DFT results

## IrNiMg in P4_322
DFT (r2SCAN) results
net magnetic moment μ: 0.00 Bohr magnetons per atom